compound; method; remark; log10 of the desorption rate constant in s⁻¹ (200 °C); log10 of the desorption rate constant in s⁻¹ (300 °C); log10 of the desorption rate constant in s⁻¹ (400 °C)
AlCl adsorbed on Mo(110); detailed balance with unit sticking on r2SCAN+rVV10//rev-vdW-DF2; "the same calculation in rev-vdW-DF2 missed its lab check on binding energies; some starts fell apart, so it may be short-lived"; -17.7; -11.9; -7.9